{"formula": "a single W adatom on one layer of pseudomorphic Zn on Cu(100)", "xc": "transition-state theory on PBEsol with r2SCAN+rVV10's prefactor", "remark": "not checked against measurements; the adatom is metastable, as it's lower once it enters or rearranges the surface; functionals disagree on its spin; the added element's arrangement is assumed; the prefactor is assumed, and may be tenfold off", "atomic exchange rate per path, adatom with surface atom, at 25 °C [s⁻¹]": 7.8e+09, "atomic exchange rate per path, adatom with surface atom, at 100 °C [s⁻¹]": 2.4e+10, "atomic exchange rate per path, adatom with surface atom, at 250 °C [s⁻¹]": 8.6e+10}
{"formula": "a single Al adatom on Mo(211)", "xc": "transition-state theory on r2SCAN+rVV10", "remark": "this method missed its lab check on barriers; the slab's magnetism may be an artefact; the prefactor is assumed, and may be tenfold off", "atomic exchange rate per path, adatom with surface atom, at 25 °C [s⁻¹]": 1.4e-17, "atomic exchange rate per path, adatom with surface atom, at 100 °C [s⁻¹]": 1.2e-11, "atomic exchange rate per path, adatom with surface atom, at 250 °C [s⁻¹]": 6.8e-05, "atomic exchange rate per path, adatom with surface atom, at 400 °C [s⁻¹]": 0.38}
{"formula": "a single Al adatom on Ag(110)", "xc": "transition-state theory on r2SCAN+rVV10", "remark": "this method missed its lab check on barriers; the prefactor is assumed, and may be tenfold off", "atomic exchange rate per path, adatom with surface atom, at 25 °C [s⁻¹]": 3.6e+09, "atomic exchange rate per path, adatom with surface atom, at 100 °C [s⁻¹]": 1.4e+10, "atomic exchange rate per path, adatom with surface atom, at 250 °C [s⁻¹]": 6.6e+10}
{"formula": "individual Sb atom on the (100) surface of Fe", "xc": "transition-state theory on RPBE", "remark": "the same calculation in r2SCAN+rVV10 missed its lab check on barriers; the prefactor is assumed, and may be tenfold off", "atomic exchange rate per path, adatom with surface atom, at 25 °C [s⁻¹]": 3.3e-06, "atomic exchange rate per path, adatom with surface atom, at 100 °C [s⁻¹]": 0.014, "atomic exchange rate per path, adatom with surface atom, at 250 °C [s⁻¹]": 190, "atomic exchange rate per path, adatom with surface atom, at 400 °C [s⁻¹]": 36000}